DFT results

formula  symmetry  system  method  remark  formation energy from the elements [eV per atom]  measured
ScMoC2  P6_3/mmc  -  DFT-PBEsol  -  -0.5  -
AlGaO3  Pnma  -  DFT (r2SCAN)  -  -2.5  -
MgZnTe2  Cm  Cm order with 54% unlike pairs  DFT-PBE  -  -0.7  -
Hf3Si3N8  P31c  -  revPBE  doubtful: it includes the strain energy of another functional's geometry  -1.0  -
aluminium phosphide  P-6m2  -  DFT-PBE  -  -0.1  AlP (F-43m): formation enthalpy = -164.5 kJ/mol (298 K, relative to white phosphorus)
NbW2CN2  P3m1  -  LAK  doubtful: it includes the strain energy of another functional's geometry  -0.1  -
FeCo2Mn  P4mm  -  DFT (r2SCAN)  doubtful: it includes the strain energy of another functional's geometry  0.1  -
ScLuAl2Se6  P2_1/c  -  rVV10  doubtful: it includes the strain energy of another functional's geometry  -1.1  -
Ti4CoBi2  I4/mcm  -  DFT-PBE  -  -0.3  -
Cs2Tl2Br3Cl3  Fmm2  -  DFT-PBEsol  -  -1.3  -
Li2CrO3  C2/c  -  PBE+U  -  -2.3  -
K2TaNbO6  P4/mmm  -  DFT (r2SCAN)  -  -2.9  -